[DFT-HSE06] KNaLaNbO5 (space group P4/nmm): theoretical energy band gap = 5.1 eV